Computed values

formula & case & theory & remark & result \\
\hline
SiH2Cl2 adsorbed on Ni/Si-terminated NiSi(111) precovered with 1.3 iPr-amd per nm² & 1.54 nm² cell, iPr-amd: N,N'-diisopropylacetamidinate & rev-vdW-DF2 & - & longest Cl-Si bond length in the adsorbate 2.08 Å; Si–H bond distance in the adsorbate 1.48 Å \\
SiCl4 adsorbed on Si-terminated tetragonal MoSi2(112) precovered with 3.6 (Cp) per nm² & periodic surface cell of 1.65 square nanometres & rev-vdW-DF2 & the search may have missed a lower arrangement of the layer & longest Cl-Si bond length in the adsorbate 2.04 Å \\